| formula | theory | remark | energy of adsorption from the free atom (negative for stable adsorption) [eV] |
|---|---|---|---|
| Ru monomer on a pseudomorphic Cu monolayer supported on Ru(0001) | PBEsol | the same calculation in r2SCAN+rVV10 missed its lab check on metal adatoms; the adatom is metastable, as it's lower once it enters or rearranges the surface; it's partly embedded in the top layer; the added element's arrangement is assumed | -5.091 |
| single Cu atom adsorbed on W(110) with 1/4 of the top-layer W atoms replaced by Cu | RPBE | the same calculation in r2SCAN+rVV10 missed its lab check on metal adatoms; the added element's arrangement is assumed | -3.120 |
| single Mo adatom on Ta(110) with 0.25 ML Ru substituted into the top layer | r²SCAN+rVV10 | this method missed its lab check on metal adatoms; a lower site may have been missed; the added element's arrangement is assumed | -4.798 |
| one Mo adatom on Mo(110) with substitutional Co at x = 0.25 in the first atomic layer | PBEsol | the same calculation in r2SCAN+rVV10 missed its lab check on metal adatoms; the added element's arrangement is assumed | -6.252 |
| single bismuth atom on the (0001) face of cobalt | r²SCAN+rVV10 | this method missed its lab check on metal adatoms; the program warned about an electronic state | -3.625 |
| a single Cu adatom on Cu(111) with Mn in a quarter of its top layer | RPBE | the same calculation in r2SCAN+rVV10 missed its lab check on metal adatoms; the added element's arrangement is assumed | -2.427 |
| isolated Cu adatom on Rh(111) covered with 0.25 ML of Cl | RPBE | the same calculation in r2SCAN+rVV10 missed its lab check on metal adatoms; the adatom is metastable, as it's lower once it enters or rearranges the surface; the added element's arrangement is assumed | -2.627 |
| N monomer on monolayer MoS2 | rev-vdW-DF2 | not checked against measurements; the adatom is metastable, as it's lower once it enters or rearranges the surface | -1.461 |
| single Ir adatom on Ir(111) at +1.5% biaxial strain | PBEsol | the same calculation in r2SCAN+rVV10 missed its lab check on metal adatoms | -6.399 |